Simulation summary

With AM05, we obtain for a slab model of the (001) surface of Bi2GaIn6 (about 8 Å thick (on the ordered crystal's own axes), with Hg for the outermost In) (remark: doubtful) a density of states within about 0.2 eV of the Fermi level of 0.483 states/eV per atom.
With DFT-PBEsol, we obtain for a S-on-Se substitution (S_Se) in rock-salt magnesium selenide (space group #225) (1 in 27) a substitution energy of -0.38 eV.
Calculations on KAlSTe (space group I212121) with DFT-HSE06 yield a calculated band gap of 3.81 eV.
With SevenNet-l3i5 (machine-learned potential), we obtain for MnTlCs2Cl6 (space group #225) a bulk modulus of 22 GPa.